Simulation summary

crystal & system & functional & remark & result \\
\hline
the gas-phase reaction CH3CH(CH3)NHCCH → CH3CHNHCCH + CH3 & - & ωB97M(2)//PBE0-D3(BJ) & not checked against measurements & reaction enthalpy ΔrH at T = 298 K 358.1 kJ mol⁻¹ \\
clean p(2×2)-reconstructed Si(100) surface with asymmetric (buckled) dimers after uptake of 6.8 F atoms/nm² & removal of one surface atom as SiF(g), simulation cell with a 1.18 nm² cross-section parallel to the surface & rev-vdW-DF2//r2SCAN+rVV10 & not checked against measurements; an upper bound & E_removal (easiest site found, any ligands from the surface) 5.54 eV \\